W6IrRh [Pm-3]; r²SCAN+SOC; energy of formation 0.05 eV/atom
monoclinic Ga4Li3RbH4 [Pm, No. 6]; WC (remark: doubtful: it includes the strain energy of another functional's geometry); energy of formation -0.22 eV/atom
orthorhombic Pb2AuPt [Pmma, No. 51]; PET-OMAD-S (machine-learned potential); energy of formation -0.10 eV/atom
monoclinic SnAg2SrS3Se [P21, No. 4]; optPBE-vdW (remark: doubtful: it includes the strain energy of another functional's geometry); energy of formation -0.81 eV/atom
MgAu2SiSe4 [I-42m]; DFT (r2SCAN); energy of formation -0.44 eV/atom
HfSb [Fm-3m]; RPA@r²SCAN; energy of formation -0.39 eV/atom
Ni2In-type SrH2; WC; energy of formation -0.57 eV/atom; vs lab value: SrH2 (α, PbCl2 type, Pnma): formation enthalpy = -177 kJ/mol (298 K)
InGa3B4Se8 [P3m1]; rev-vdW-DF2; energy of formation -0.11 eV/atom
Y3GeC [Pm-3m]; TM; energy of formation -0.64 eV/atom
tetragonal NiRh4Hf3 [P4/mmm, No. 123]; DFT-PBEsol; energy of formation -0.72 eV/atom
rhombohedral Pb2STe [R3m, No. 160], R3m-ordered, unlike-pair fraction 38%; DFT (LDA) (remark: doubtful: it includes the strain energy of another functional's geometry); energy of formation -0.55 eV/atom
tetragonal Cu2CsP [I41/amd, No. 141]; hybrid DFT (HSE06) (remark: doubtful: it includes the strain energy of another functional's geometry); energy of formation -0.27 eV/atom